| compound | space group | case | theory | result |
|---|---|---|---|---|
| cubic SnPtYLi | F-43m | - | DFT (LDA) | lowest zone-center optical phonon frequency (negative if imaginary) 122.2 1/cm |
| monoclinic In4As3P | Cm | - | DFT-PBEsol | volume per atom 27.5 Å³/atom |
| rhombohedral Hg5Se4Te | R3m | +1.2% uniaxial strain along [0001] | DFT (r2SCAN) | unit cell dimension a 4.412 Å; lattice parameter c 54.90 Å; crystal density 7.787 g/cm3; nearest-neighbor distance averaged over all atoms 2.694 Å; minimum first-shell distance around Se 2.660 Å; maximum distance from Se to its first-shell neighbors 2.702 Å |
| monoclinic Ge5Si3 | Cm | -2% biaxial strain in the (010) plane | GFN1-xTB (tight binding) | lowest zone-center optical phonon frequency (negative if imaginary) 55.28 1/cm |
| monoclinic Zn2Cd2SeS3 | C2 | - | r2SCAN+D3(BJ) | calculated VBM–CBM gap 1.79 eV |
| trigonal PbHfSe3Te | P3m1 | - | vdW-DF3-opt1 | formation energy per atom -0.59 eV/atom |
| zircon-type CrCaO4 | - | - | DFT-PBEsol | G_Hill 29.47 GPa; E_VRH 78.48 GPa; elastic constant C11 143.8 GPa; elastic constant C12 23.12 GPa; elastic constant C13 47.63 GPa; elastic constant C33 187.8 GPa |
| rhombohedral Ga4InPSb4 | R3m | - | r2SCAN+SOC | volume per atom 28.3 Å³/atom |
| Cs3TlF4 | R3m | - | DFT-PBEsol | volume per atom 25.7 Å³/atom |
| trigonal InHgCsCl6 | P312 | - | DFT-PBEsol | B_0 16 GPa |
| trigonal PtZrHfSe6 | P3m1 | - | rVV10 | formation energy per atom -0.98 eV/atom |
| monoclinic GaAlIn2As2Sb2 | Pm | +3% biaxial strain in the (001) plane | optB88-vdW | lowest zone-center optical phonon frequency (negative if imaginary) 35.17 1/cm |